Computed values

Task: estimate the PBEsol result for the band of the O-H stretch of weakly hydrogen-bonded OH bonded to Si (the higher in wavenumber of 2 such; 2 modes per cell) at the reacting site before the step O-SiMe3* + BCl3 → O-BCl2* + SiMe3Cl (earlier: SiMe3(NMe2) binds at O-H and loses NMe2 as HNMe2) on α-cristobalite SiO2(101) surface with 4.9 single silanol groups per nm² (simulation cell of 1.6 nm²) (remark: such values missed their lab check in r2SCAN+rVV10).
Answer: intensity-weighted centroid of the harmonic frequencies 3575 cm^-1

Q: What does r²SCAN give for Al on La's site next to N on O's site in hexagonal La2O3 (P-3m1) (charge +2, at a 4-fold site of O, C1 symmetry, local vibrational mode: the 2nd highest of 5) (remark: its lab check passed, but had no case like this)?
A: The ν_harm is 725 cm^-1.